DFT results

Calculations on an O_{i} center in Al2SbAs (space group P-4m2) (alloy with an ordered atomic arrangement) with r²SCAN+rVV10 with HSE06 band edges (remark: a lower state may be missing) yield a minimum stable charge state of -2 e.

With DD-RSH-CAM, we obtain for a B_{i} center in GaAlSb2 (space group P-4m2) (alloy with an ordered atomic arrangement) (remark: a lower state may be missing; a further charge may be stable; this method missed its lab check) a minimum stable charge state of -1 e.

Calculations on interstitial Cl in galena (PbS) (space group Fm-3m) with DD-RSH-CAM (remark: a lower state may be missing; this method missed its lab check) yield a minimum stable charge state of -1 e.

Calculations on K on Zr's site in HfZrO4 (space group P21) (an ordered alloy) with HSE06 yield a minimum stable charge state of -3 e.

With r²SCAN with HSE06 band edges, we obtain for a Be_{Ga} center in alpha-Ga2O3 (remark: a further charge may be stable; this method missed its lab check) a minimum stable charge state of -1 e.

With DD-RSH-CAM, we obtain for a Rh_{Cd} center in zinc-blende CdS a minimum stable charge state of 0.00 e.

Calculations on a Pt_{Sc} center in C-type Sc2O3 (Wyckoff position 24d, coordinated by 6 O at an average distance of 2.12 Å) with DD-RSH-CAM (remark: a further charge may be stable) yield a minimum stable charge state of -3 e.

With r²SCAN with HSE06 band edges, we obtain for a Pd_{i} center in α-quartz GeO2 (remark: a lower state may be missing; a charge may not be stable) a minimum stable charge state of -2 e.

Calculations on Mo on Al's site in alpha-AlF3 (space group R-3c) with r²SCAN with HSE06 band edges (remark: a further charge may be stable; a charge may not be stable) yield a minimum stable charge state of -2 e.

With r²SCAN+rVV10 with HSE06 band edges, we obtain for a Sn_{Se} center in rock-salt PbSe (space group Fm-3m) (remark: a further charge may be stable; a lower state may be missing; this method missed its lab check) a minimum stable charge state of -2 e.

Calculations on a Ta_{Al} center in InAlP2 (space group P-4m2) with r²SCAN with HSE06 band edges (remark: a charge may not be stable) yield a minimum stable charge state of -1 e.

Calculations on an Ir_{Ga} center in Ga7AlAs8 (space group F-43m) (atomically ordered alloy, substitution at the 4a Wyckoff site, 4 neighbouring As atoms, average site–As distance 2.46 Å) with r²SCAN with HSE06 band edges yield a minimum stable charge state of -1 e.

Calculations on interstitial Cu in Si2CN4 (space group Aea2) with HSE06 (remark: a lower state may be missing; the carriers may be the host's own; a charge may not be stable; a further charge may be stable; this method missed its lab check) yield a minimum stable charge state of -3 e.

Calculations on interstitial Mo in monoclinic HfO2 (space group P21/c) with HSE06 (remark: a lower state may be missing; this method missed its lab check) yield a minimum stable charge state of -2 e.

With DD-RSH-CAM, we obtain for a Sn_{Te} center in alpha-Bi2Te3 (Wyckoff position 6c, coordinated by 3 Bi and 2 Te at 3.36 Å on average) (remark: a lower state may be missing; a further charge may be stable; this method missed its lab check) a minimum stable charge state of -2 e.

Calculations on a Co_{i} center in InAl3As4 (space group P-43m) (alloy with an ordered atomic arrangement) with HSE06 (remark: a lower state may be missing; this method missed its lab check) yield a minimum stable charge state of 0.00 e.